First-principles data

## CHCHCC* dissociation to CHCHC* + C* on β-Mo2N(001) (Mo/N termination)
harmonic transition-state theory on optB88-vdW//rev-vdW-DF2 results
remark: the same calculation in rev-vdW-DF2 missed its lab check on barriers; a much lower path may exist
decadic logarithm of the forward rate coefficient in s⁻¹ at 200 °C: -1.1
decadic logarithm of the forward rate coefficient in s⁻¹ at 300 °C: 1.4
decadic logarithm of the forward rate coefficient in s⁻¹ at 400 °C: 3.1
log10 of the backward rate constant in site⁻¹ s⁻¹ at 300 °C and unit coverages: -1.8

## gaseous n-C3F7OCF=CF2, name: perfluoro(propyl vinyl ether)
ωB97M-V//ωB97X-D3(BJ) results
C 2p AO contribution to the excess-electron MO (optimized anion): 59 %
C 2s AO contribution to the excess-electron MO (optimized anion): 15 %
F 2p AO contribution to the excess-electron MO (optimized anion): 15 %
added-electron orbital character not attributable to occupied free-atom shells (geometry-optimized anion): 9 %
root-mean-square orbital radius r_rms of the excess electron (relaxed anion): 1.6 Å

## cubic BN, boron-site tungsten (W_B), charge +1, 2 unpaired electrons
HSE06 hybrid DFT results
remark: from a small supercell, whose images affect the defect strongly
isotropic on-site force constant of W: 43.9 eV/Å²

## monoclinic HfO2 (P21/c), hafnium vacancy defect (Vac_Hf), charge -1, spin 1/2, about C1 symmetry, nucleus: Hf with 7 O at 2.04 to 2.36 Å, 3.3 Å from the atom with the most spin
DD-PBE0 on HSE06 geometries results
remark: the state is in doubt
site spin magnetisation (Voronoi-cell integration): -0.001 electrons